OH-covered m-HfO2(-111) (terminal hydroxyls: 2.3 nm⁻², bridging hydroxyls: 2.3 nm⁻²), reaction Ru(tmm)(CO)3 → RuC7H6O3* (in which the surface's O-H bond parts; Ru(tmm)(CO)3 = tricarbonyl(trimethylenemethane)ruthenium) at a full inhibitor layer of (dimethylamino)trimethylsilane (bound by SiMe3(NMe2) + H* → SiC3H9* + C2H7N; 3.1 per nm²), less one molecule per cell,, supercell area of 1.31 nm² by optB88-vdW//r²SCAN+rVV10 (remark: not checked against measurements; the reference layer relaxed to a lower form) -> saddle-point energy relative to the isolated reactants 0.27 eV, transition-state energy relative to the adsorbed state 0.95 eV, inhibitor-induced shift in transition-state energy (inhibited minus uninhibited surface, each at its best site) 0.49 eV, energy of the adsorbed products relative to the separated reactants -0.39 eV